Simulation summary

| crystal | system | functional | remark | result |
|---|---|---|---|---|
| O vacancy near the amorphous ZrO2/amorphous Al2O3 interface | distance to interface 2 = 3.1 Å, in a-Al2O3, Al coordination number 3 | TASK | one site in one model; a metastable level in HSE06; the defect moves or rebonds away from this site; not converged with the cell's size; a lower structure may be missing; the same calculation in HSE06 missed its lab check | E(+2/+1) − EV, with EV of amorphous ZrO2 4.41 eV |
| O vacancy near the amorphous ZrO2/amorphous SiO2 interface | distance to interface 1 = 5.6 Å, in a-ZrO2, Zr coordination number 3 | HISS | one site in one model; the glass itself may hold the carrier; the same calculation in HSE06 missed its lab check | E(+1/0) − EV, with EV of amorphous ZrO2 5.09 eV |